Calculated properties

Within r2SCAN+rVV10, a single Mo adatom on the Al(111) surface whose outermost layer is one-quarter In (remark: functionals disagree on its spin; the added element's arrangement is assumed) is found to have a shortest interatomic distance to Al at the top of the lowest hopping barrier of 2.35 Å, a height h at the TS of the most favorable hop, above the top atom of the clean surface of 0.45 Å and a size of the adatom's Hirshfeld spin moment at the activated state of the easiest hop of 1.68 Bohr magnetons.